Computed values

clean TiN(100), reaction Mo(PhEt)2 → Mo(PhEt)* + PhEt* (Mo(PhEt)2 = bis(ethylbenzene)molybdenum) at a full inhibitor layer of butylphosphonic acid (bound by BuPO3H2 → PC4H10O3* + ½ H2; 5.6 per nm²), less one molecule per cell,, at a gas pressure of 10 Pa, in a 1.78 nm² simulation cell; transition-state theory on rev-vdW-DF2//r2SCAN+rVV10 (remark: not checked against measurements; a structure isn't fully relaxed; a surface atom is drawn up, over an unknown barrier; from a constrained structure, not a true saddle; its electronic state is in doubt; the final products' energy is unknown; the top may be a constrained point on the way into the layer; with estimated vibrations); log10(net TOF / s⁻¹) at 150 °C, without competing reactions -97.2; log10(net TOF / s⁻¹) at 250 °C, without competing reactions -79.0; log10(net TOF / s⁻¹) at 350 °C, without competing reactions -66.6
clean W(110) surface, reaction Mo(CO)6 → Mo(CO)5* + CO* at a full inhibitor layer of benzenethiol (bound by PhSH → C6H5* + S* + ½ H2; 2.0 per nm²), at a gas pressure of 10 Pa, in a 1.48 nm² simulation cell; transition-state theory on rev-vdW-DF2//r2SCAN+rVV10 (remark: not checked against measurements; with estimated vibrations); log10(net TOF / s⁻¹) at 150 °C, without competing reactions -10.9; log10(net TOF / s⁻¹) at 250 °C, without competing reactions -9.3; log10(net TOF / s⁻¹) at 350 °C, without competing reactions -8.2
Pca2_1 HfO2 (100) slab in vacuum (6 cation layers), polar axis along c, each face with 1 × (2 N substituted for 3 O) per 25 Å² surface cell; r2SCAN+rVV10 (remark: not checked against measurements); mean bond distance from surface N to its 4 nearest-neighbor cations 2.12 Å; ⟨q_Bader⟩ of surface N_4c -1.66 e; mean bond distance from surface O to its 2 nearest-neighbor cations 2.02 Å; ⟨q_Bader⟩ of surface O_2c -1.30 e; mean bond distance from surface O to its 4 nearest-neighbor cations 2.22 Å; ⟨q_Bader⟩ of surface O_4c -1.36 e
oxidation of the Si-Si linkage in Si(SiH3)F2-SiH3 (a molecular model of silicon) in aqueous media with HOCl as the oxidant, microsolvated by 3 additional H2O, c(etchant) = 1 mol/L, oxidation in multiple steps; r2SCAN-D4/SMD//B3LYP-D4 (remark: this method missed its lab check); ΔG‡ at 25 °C (maximum rise in G from the reactants or any prior minimum) 24.2 kJ/mol; log10 of the pseudo-first-order Eyring rate constant per bond in s⁻¹ at 25 °C and 1 mol/L etchant 8.5
amorphous InGaZnO4, Ga atom (bonded to 5 O at 1.84 to 2.15 Å), defect-free, quenched sample 7; DFT-r2SCAN (remark: such values missed their lab check; a learned potential made the glass); quadrupole interaction constant C_Q of the ⁷¹Ga nucleus 13.4 MHz; electric field gradient asymmetry parameter 0.45
p(2×2)-O/Ir(111) (0.25 ML, fcc hollow), reacted H2O2 (split into 2 × OH (on Ir)), coverage = 0.98/nm2; r2SCAN on r2SCAN+rVV10 geometries (remark: other products may be lower); work function (WF) of the surface with the adsorbed species 5.67 eV
α-quartz SiO2 in P3221, C on Si's site next to Sn on Si's site, charge 0, C1 symmetry, local vibrational mode: the 2nd highest of 5, in a phonon gap; DFT-r2SCAN (remark: its lab check passed, but had no case like this; the structure may be metastable in r2SCAN); wave number within the harmonic approximation 1008 cm-1; ω_harm (¹²C → ¹³C at the defect's C) 991 cm-1; harmonic frequency with ¹⁸O substituted for ¹⁶O at a nearby O site 978 cm-1
α-Ga2O3 in R-3c, interstitial Fe, charge +2, 4 unpaired electrons, no free-carrier scattering, 1e20 defects/cm³; HSE06 (partly with r2SCAN force constants) + T-matrix and Boltzmann transport (remark: the same calculation in r2SCAN missed its lab check on dopants that give free carriers; the defect's scattering is probably a little low; leaves out scattering by the defect's spin or reorientation); average phonon-defect relaxation rate 1/τ at 1.5 THz, force-constant change only 7.5 ns⁻¹; average phonon-defect relaxation rate 1/τ at 2 THz, force-constant change only 29 ns⁻¹; average phonon-defect relaxation rate 1/τ at 3 THz, force-constant change only 170 ns⁻¹; average phonon-defect relaxation rate 1/τ at 4 THz, force-constant change only 160 ns⁻¹; average phonon-defect relaxation rate 1/τ at 6 THz, force-constant change only 130 ns⁻¹; average phonon-defect relaxation rate 1/τ at 8 THz, force-constant change only 220 ns⁻¹
gas-phase ion-pair dissociation e⁻ + GeF3Cl → GeF3⁺ + Cl⁻ + e⁻; B2GP-PLYP-D3(BJ)//ωB97X-D3(BJ) (remark: not checked against measurements); minimum energy thermochemically required for the reaction at 0 K 10.54 eV
aqueous conversion of [Ba(C2H6O7P2)(H2O)6] (distorted capped square antiprismatic, singlet, ligand bound by 1 alcohol OH and 2 phosphoryl O, protonated at coordinated alcohol O and phosphoryl O ×2) to [Ba(C2H6O7P2)(H2O)7] (capped square antiprismatic, singlet, ligand bound by 2 phosphoryl O, protonated at alcohol O and phosphoryl O ×2), balanced by liquid water; ligand, in any protonation state: 1-hydroxyethane-1,1-diphosphonate; r2SCAN-D4/SMD//B3LYP-D4 with no outer waters (remark: not checked against measurements); ΔG° at 25 °C 15.1 kJ/mol
β-Si3N4(10-10) surface without terminating groups, etch step SF4(g) → F (on 1 Si) + SF3 (on 2 N), with the surface's N-Si and N-Si parted (SF4 breaking its S-F bond), cell area 1.32 nm²; rev-vdW-DF2//r2SCAN+rVV10 (remark: not checked against measurements); reaction energy ΔEr (product relative to isolated reactants) -4.17 eV
gaseous RuCpCl(CO), name: carbonylchloro(cyclopentadienyl)ruthenium; ωB97X-D3(BJ); stockholder (Hirshfeld) charge on Ru 0.31 e; total Hirshfeld charge of the cyclopentadienyl group 0.07 e; stockholder (Hirshfeld) charge on Cl -0.34 e; carbonyl ligand Hirshfeld charge q(CO) -0.04 e
amorphous ZrO2, reaction Zr-O + H2 → Zr-H + H-O of one molecule with one Zr-O bond, at one 2.13 Å bond picked as typical, with the attacked Zr bonded to 6 O, and the leaving O to 3 Zr at angles of 110° and 143° to the bond; transition-state theory on r2SCAN+rVV10 (remark: not checked against measurements; a learned potential made the glass; other bonds change too; the attacked bond doesn't fully break; no tunnelling or back reaction); log10 of the pre-exponential factor in s⁻¹ at 25 °C, including the zero-point contribution 13.8; log10 of the pre-exponential factor in s⁻¹ at 400 °C, including the zero-point contribution 13.2; log10 of the pre-exponential factor in s⁻¹ at 900 °C, including the zero-point contribution 13.0
otherwise bare Ge(001)-(2×1) strained −1.5% in plane, reaction SiH2* → SiH* + H* (decomposition of an adsorbed fragment; the group's H moves to a surface Ge atom that is bonded to its site) bridging neighbouring atoms of two dimers in one row (Ge and Ge), 2.48 nm² supercell; HSE06-D3(BJ)//r2SCAN+rVV10 (remark: r2SCAN+rVV10 missed its lab check on barriers); energy barrier 1.21 eV; reverse barrier height Eb,rev 0.73 eV
layered hexagonal GaN doped with 16.7 cat% B, held flat, εxx = εyy = +1% referred to the wurtzite phase's (0001) plane, one SQS realization, Ga40B8N48; r2SCAN+rVV10; effective coordination of Ga atoms 3.3; mean bond length of gallium atoms 1.885 Å; effective coordination of B atoms 2.9; mean bond length of boron atoms 1.496 Å; effective coordination of N atoms 2.5; mean bond length of nitrogen atoms 1.725 Å
aqueous conversion of [MoO2(C6H4O2)(OH)(H2O)]⁻ (distorted octahedral, singlet, ligand bound by 2 phenolic O) to [MoO2(C6H4O2)(OH)]⁻ (square pyramidal, singlet, ligand bound by 2 phenolic O), balanced by liquid water; ligand, in any protonation state: catecholate; ωB97M-V/SMD//B3LYP-D4 with no outer waters (remark: not checked against measurements); ΔG° at 25 °C -8.7 kJ/mol